Simulation summary

When Ba2Sr2As2O [I4/mmm] is calculated with r2SCAN+rVV10, the Ba RMS displacement per axis at 0 K is 0.043 Å, the Sr RMS displacement per axis at 0 K is 0.044 Å, the As RMS displacement per axis at 0 K is 0.046 Å and the O RMS displacement per axis at 0 K is 0.067 Å.

We ran HSE06 + SOC on CB electrons in thortveitite-type Mg₂As₂O₇ [C2/m] and found that its S (600 K, doping 1e+18 cm⁻³) is -470 μV K⁻¹, its S (600 K, doping 1e+19 cm⁻³) is -276 μV K⁻¹ and its S (600 K, doping 1e+20 cm⁻³) is -109 μV K⁻¹.

We ran r2SCAN on Ba2Ta6O15(TeO3)2 [C2/m] and found that its ΔE_hull is 0.0 meV/atom, its atomisation energy per atom is 6.57 eV per atom, its mass per unit volume is 7.12 g/cm^3 and its formation energy per atom including spin-orbit coupling is -2.820 eV per atom.

When the zinc hafnium oxide Zn₂HfO₄ [C2/m] is calculated with r2SCAN, the upper limit of the phonon spectrum is 760 1/cm, the ⟨ω_ph⟩ is 329 1/cm, the Θ_D from the first moment of the phonon DOS is 631 K, the widest phononic band gap is 0 1/cm, the vibrational energy at 0 K is 61.2 meV/atom and the heat capacity per unit mass at constant volume and 298 K is 0.369 J g⁻¹ K⁻¹.

We ran HSE06 + SOC on p-type carriers in Al₄SiO₈ [C2/m] (remark: The holes are so heavy that they may hop rather than move in bands, which the calculation assumes) and found that its S (600 K, doping 1e+18 cm⁻³) is 771 μV K⁻¹, its S (600 K, doping 1e+19 cm⁻³) is 573 μV K⁻¹, its S (600 K, doping 1e+20 cm⁻³) is 375 μV K⁻¹ and its S (600 K, doping 1e+21 cm⁻³) is 177 μV K⁻¹.

When the lanthanum yttrium gallium oxide LaYGa₂O₆ [Pmc2₁] is calculated with r2SCAN, the longitudinal e_max is 0.24 C/m², the largest longitudinal piezoelectric charge coefficient is 1.3 pC/N, the maximum shear piezoelectric response d_shear is 2.1 pC/N, the magnitude of d_h is 0.4 pC/N, the effective g_33 along the optimum direction is 6.6 mV m/N and the largest squared thickness coupling factor is 0.1 %.

We ran HSE06 + SOC on CB electrons in indium aluminum phosphide InAl₂P₃ [Cc] and found that its S (300 K, doping 1e+18 cm⁻³) is -428 μV K⁻¹, its S (300 K, doping 1e+19 cm⁻³) is -246 μV K⁻¹, its S (300 K, doping 1e+20 cm⁻³) is -106 μV K⁻¹ and its S (300 K, doping 1e+21 cm⁻³) is -29 μV K⁻¹.

When Mg4P6ON12 [I-43m] is calculated with r2SCAN (remark: signs depend on the cell's orientation), the d14 (SHG) is 2.63 pm/V.

We ran HSE06 + SOC on p-type carriers in sodium aluminum arsenide Na₃AlAs₂ [Ibam] and found that its S (900 K, doping 1e+18 cm⁻³) is 768 μV K⁻¹, its S (900 K, doping 1e+19 cm⁻³) is 569 μV K⁻¹, its S (900 K, doping 1e+20 cm⁻³) is 371 μV K⁻¹ and its S (900 K, doping 1e+21 cm⁻³) is 176 μV K⁻¹.

When ZrNi2Al5 [I4/mmm] is calculated with r2SCAN, the thermal pressure coefficient along the a axis at room temperature is 4.2 MPa/K, the compressive thermal stress along b per unit temperature rise in a fixed cell at room temperature is 4.2 MPa/K and the c-axis thermal pressure coefficient at room temperature is 3.8 MPa/K.

We ran HSE06 + SOC on Ag2HgGeTe3S [Cm] and found that its σ/τ in the direction of maximum conductivity at zero doping and T = 300 K is 5.7e-06 ×10¹⁸ per Ω m s, its σ/τ in the direction of maximum conductivity at zero doping and T = 600 K is 0.0079 ×10¹⁸ per Ω m s, its σ/τ in the direction of maximum conductivity at zero doping and T = 900 K is 0.13 ×10¹⁸ per Ω m s, its electrical conductivity divided by relaxation time (undoped, second-best conducting axis, 300 K) is 4.1e-06 ×10¹⁸ per Ω m s, its electrical conductivity divided by relaxation time (undoped, second-best conducting axis, 600 K) is 0.0054 ×10¹⁸ per Ω m s and its electrical conductivity divided by relaxation time (undoped, second-best conducting axis, 900 K) is 0.086 ×10¹⁸ per Ω m s.

We ran PBEsol+U on the cesium palladium uranium selenide Cs₂Pd₃USe₆ [Fmmm] and found that its static dielectric constant κ is 13.9.